monoclinic ordered GeS0.25Se0.75 (P21), Sb substituting for Ge (Sb_Ge) (site 4 of 4), 1 of 16 replaced; rVV10; energy of substitution 0.79 eV
PdTaF6, O substituting for F (site 1 of 2) in a sheet, 1 in 24; r²SCAN+rVV10; energy of substitution 1.01 eV
orthorhombic VBaO3Cl (Pnma), S substituting for O (S_O) (2-fold site), 1 of 24 replaced; DFT (LDA) (remark: doubtful: it includes the strain energy of another functional's geometry); energy of substitution 3.31 eV
monoclinic ordered Sc0.25In0.25Ga0.5N (C2/m), Cd substituting for Ga (Cd_Ga), 1 of 8 replaced; vdW-DF-C09 (remark: doubtful: it includes the strain energy of another functional's geometry); energy of substitution 2.21 eV
B2 TiRu (Pm-3m), Pb substituting for Ru, 1 in 16; SevenNet-l3i5 (machine-learned potential); energy of substitution 2.82 eV
cubic BAs (F-43m), Pt substituting for B, 1 in 27; DFT-r2SCAN (remark: doubtful); energy of substitution 2.44 eV
monoclinic SnHfS4 (C2/m), Sb substituting for Sn (Sb_Sn), 1 of 6 replaced; PET-OMat-S+D3(BJ) (machine-learned potential); energy of substitution 0.67 eV
rhombohedral PuSrO4 (R-3m), N substituting for O (N_O) (4-fold site), 1 of 16 replaced; DFT-r2SCAN (remark: doubtful: the cells may be in different spin or electronic states, so their differences needn't come from the stated change); energy of substitution 4.05 eV